First-principles data

* cubic InAs [F-43m, cubic], N replacing As (N<sub>As</sub>), neutral, 1e20 defects/cm³, 300 K, relaxation-time approximation: r2SCAN + T-matrix and Boltzmann transport (remark: this method missed its lab check; the host's gap nearly or wholly closes in this functional) phonon frequency (below which 50% of the heat is carried) 0.98 THz, phonon mean free path (below which 50% of the heat is carried) 390 nm
* 3C-SiC [F-43m], Al on C's site, charge +1, 2 unpaired electrons, no free-carrier scattering, 1e20 defects/cm³, 300 K, relaxation-time approximation: PBEsol (partly with r2SCAN force constants) + T-matrix and Boltzmann transport (remark: the same calculation in r2SCAN missed its lab check on dopants that give free carriers; the defect's scattering is probably a little low; leaves out scattering by the defect's spin or reorientation; may not be converged in the phonon mesh; rough, as its electronic state depends on the k-points; sensitive to a small gap between the defect's levels) phonon frequency (below which 50% of the heat is carried) 1.8 THz, phonon mean free path (below which 50% of the heat is carried) 2300 nm
* c-BP, La replacing B (La<sub>B</sub>), neutral, La relaxed off the site, 1e20 defects/cm³, 300 K, relaxation-time approximation: PBEsol (partly with r2SCAN force constants) + T-matrix and Boltzmann transport (remark: the same calculation in r2SCAN missed its lab check; from a small supercell, whose images affect the defect strongly; the force constants are rough) phonon frequency (below which 50% of the heat is carried) 6.6 THz, phonon mean free path (below which 50% of the heat is carried) 47 nm
* wurtzite ZnO [P6<sub>3</sub>mc, hexagonal], As replacing Zn (As<sub>Zn</sub>), charge +1, no free-carrier scattering, 1e20 defects/cm³, 300 K, relaxation-time approximation: r2SCAN + T-matrix and Boltzmann transport (remark: this method missed its lab check on dopants that give free carriers; the defect's scattering is probably a little low) phonon frequency (below which 50% of the heat is carried) 2.2 THz, phonon mean free path (below which 50% of the heat is carried) 39 nm
* α-Al<sub>2</sub>O<sub>3</sub>, Au replacing Al (Au<sub>Al</sub>), charge -2, Au relaxed off the site, no free-carrier scattering, 1e20 defects/cm³, 300 K, relaxation-time approximation: PBEsol (partly with r2SCAN force constants) + T-matrix and Boltzmann transport (remark: the same calculation in r2SCAN missed its lab check on dopants that give free carriers; the defect's scattering is probably a little low) phonon frequency (below which 50% of the heat is carried) 5.1 THz, phonon mean free path (below which 50% of the heat is carried) 30 nm
* zinc-blende InP, Au replacing In (Au<sub>In</sub>), neutral, 2 unpaired electrons, 1e20 defects/cm³, 300 K, relaxation-time approximation: HSE06 (partly with r2SCAN force constants) + T-matrix and Boltzmann transport (remark: the same calculation in r2SCAN missed its lab check; leaves out scattering by the defect's spin or reorientation; from a small supercell, whose images affect the defect strongly) phonon frequency (below which 50% of the heat is carried) 2.0 THz, phonon mean free path (below which 50% of the heat is carried) 85 nm
* cubic BAs [F-43m, cubic], Mo replacing B (Mo<sub>B</sub>), charge +1, 2 unpaired electrons, no free-carrier scattering, 1e20 defects/cm³, 300 K, relaxation-time approximation: PBEsol (partly with r2SCAN force constants) + T-matrix and Boltzmann transport (remark: the same calculation in r2SCAN missed its lab check on dopants that give free carriers; leaves out scattering by the defect's spin or reorientation; from a small supercell, whose images affect the defect strongly) phonon frequency (below which 50% of the heat is carried) 3.4 THz, phonon mean free path (below which 50% of the heat is carried) 140 nm
* diamond cubic Si [Fd-3m], N on Si's site, charge -1, N relaxed off the site, no free-carrier scattering, 1e20 defects/cm³, 300 K, relaxation-time approximation: r2SCAN + T-matrix and Boltzmann transport (remark: this method missed its lab check on dopants that give free carriers) phonon frequency (below which 50% of the heat is carried) 1.5 THz, phonon mean free path (below which 50% of the heat is carried) 1500 nm
* zinc-blende GaP [F-43m], Zn on Ga's site, charge -1, no free-carrier scattering, 1e20 defects/cm³, 300 K, relaxation-time approximation: PBEsol (partly with r2SCAN force constants) + T-matrix and Boltzmann transport (remark: the same calculation in r2SCAN missed its lab check on dopants that give free carriers; the defect's scattering is probably a little low) phonon frequency (below which 50% of the heat is carried) 1.9 THz, phonon mean free path (below which 50% of the heat is carried) 730 nm
* rhombohedral GaInZnO<sub>4</sub> [R3m, rhombohedral], vacancy on the O sublattice, ordered model, (1 Zn + 3 In)-coordinated O site, neutral, 1e20 defects/cm³, 300 K, relaxation-time approximation: r2SCAN + T-matrix and Boltzmann transport (remark: this method missed its lab check; the real, disordered material conducts heat much less well; a lower structure may have been missed; this charge state may not be the stable one) phonon frequency (below which 50% of the heat is carried) 1.3 THz, phonon mean free path (below which 50% of the heat is carried) 170 nm
* rutile SnO2 [P42/mnm], Nb on Sn's site, charge +1, no free-carrier scattering, 1e20 defects/cm³, 300 K, relaxation-time approximation: PBEsol (partly with r2SCAN force constants) + T-matrix and Boltzmann transport (remark: the same calculation in r2SCAN missed its lab check on dopants that give free carriers; the defect's scattering is probably a little low; the change in the bonds probably reaches beyond the atoms calculated) phonon frequency (below which 50% of the heat is carried) 2.9 THz, phonon mean free path (below which 50% of the heat is carried) 64 nm
* alpha-Ga<sub>2</sub>O<sub>3</sub>, P replacing Ga (P<sub>Ga</sub>), neutral, 1e20 defects/cm³, 300 K, relaxation-time approximation: HSE06 (partly with r2SCAN force constants) + T-matrix and Boltzmann transport (remark: the same calculation in r2SCAN missed its lab check) phonon frequency (below which 50% of the heat is carried) 2.4 THz, phonon mean free path (below which 50% of the heat is carried) 57 nm
* cubic diamond (C), interstitial B atom (B<sub>i</sub>), charge -1, no free-carrier scattering, 1e20 defects/cm³, 300 K, relaxation-time approximation: HSE06 (partly with r2SCAN force constants) + T-matrix and Boltzmann transport (remark: the same calculation in r2SCAN missed its lab check on dopants that give free carriers; from a small supercell, whose images affect the defect strongly) phonon frequency (below which 50% of the heat is carried) 5.5 THz, phonon mean free path (below which 50% of the heat is carried) 2300 nm
* wurtzite GaN, Be replacing Ga (Be<sub>Ga</sub>), charge -1, no free-carrier scattering, 1e20 defects/cm³, 300 K, relaxation-time approximation: HSE06 (partly with r2SCAN force constants) + T-matrix and Boltzmann transport (remark: the same calculation in r2SCAN missed its lab check on dopants that give free carriers; the defect's scattering is probably a little low) phonon frequency (below which 50% of the heat is carried) 2.4 THz, phonon mean free path (below which 50% of the heat is carried) 720 nm
* BN [F-43m], vacancy on B's site, charge -3, no free-carrier scattering, 1e20 defects/cm³, 300 K, relaxation-time approximation: r2SCAN + T-matrix and Boltzmann transport (remark: this method missed its lab check on dopants that give free carriers; the defect's scattering is probably a little low; a lower structure may have been missed; this charge state may not be the stable one) phonon frequency (below which 50% of the heat is carried) 7.2 THz, phonon mean free path (below which 50% of the heat is carried) 400 nm
* zinc-blende AlAs [F-43m, cubic], W replacing Al (W<sub>Al</sub>), charge +1, 2 unpaired electrons, no free-carrier scattering, 1e20 defects/cm³, 300 K, relaxation-time approximation: r2SCAN + T-matrix and Boltzmann transport (remark: this method missed its lab check on dopants that give free carriers; the defect's scattering is probably a little low; leaves out scattering by the defect's spin or reorientation) phonon frequency (below which 50% of the heat is carried) 2.4 THz, phonon mean free path (below which 50% of the heat is carried) 88 nm